Relaxed structures from a DFT study of WO(C2H4)Cl3 adsorbed on W(110)

They can include metastable forms and reference structures, such as a clean host or a free molecule. Learned potentials proposed many of the starting structures, and made any amorphous part.

A slab (C2Cl3H4OW65), relaxed in rev-vdW-DF2 with the first 32 atoms held:
75
Lattice="10.9878 0 0 -3.6626 10.3594 0 0 0 25" pbc="T T F"
W 0 0 6
W 2.747 0 6
W 5.494 0 6
W 8.241 0 6
W -0.916 2.59 6
W 1.831 2.59 6
W 4.578 2.59 6
W 7.325 2.59 6
W -1.831 5.18 6
W 0.916 5.18 6
W 3.663 5.18 6
W 6.41 5.18 6
W -2.747 7.769 6
W 0 7.769 6
W 2.747 7.769 6
W 5.494 7.769 6
W 0.916 1.295 8.243
W 3.663 1.295 8.243
W 6.41 1.295 8.243
W 9.156 1.295 8.243
W 0 3.885 8.243
W 2.747 3.885 8.243
W 5.494 3.885 8.243
W 8.241 3.885 8.243
W -0.916 6.475 8.243
W 1.831 6.475 8.243
W 4.578 6.475 8.243
W 7.325 6.475 8.243
W -1.831 9.064 8.243
W 0.916 9.064 8.243
W 3.663 9.064 8.243
W 6.41 9.064 8.243
W 2.733 0.011 10.499
W 5.478 0.009 10.496
W -0.897 2.577 10.507
W 1.829 2.589 10.498
W 4.574 2.604 10.505
W 7.324 2.596 10.496
W -1.813 5.167 10.497
W 0.914 5.181 10.48
W 3.692 5.205 10.454
W 6.427 5.177 10.483
W 0 7.77 10.483
W 2.737 7.777 10.486
W 5.487 7.771 10.487
W 8.238 7.763 10.492
W 7.321 10.349 10.478
W 4.572 10.356 10.487
W 6.45 1.249 12.638
W 9.112 1.307 12.642
W 2.695 3.986 12.621
W 7.328 6.439 12.641
W -0.912 6.469 12.645
W 1.834 6.501 12.647
W 4.59 6.496 12.613
W -1.806 9.015 12.636
W 5.488 3.865 12.718
W 8.214 3.873 12.655
W 0.922 9.065 12.651
W 3.668 9.076 12.669
W 6.396 9.082 12.667
W 0.882 1.245 12.783
W 3.644 1.264 12.81
W 0.009 3.861 12.789
O 4.006 3.154 14.004
C -3.08 9.889 14.368
H 6.948 9.339 14.679
W 2.102 2.687 14.793
H -2.249 9.255 14.796
C 0.561 0.902 15.038
Cl 3.721 0.749 15.282
H 10.538 1.216 15.329
Cl 0.046 3.909 15.267
H 1.179 0.865 15.961
Cl 2.793 3.571 16.851
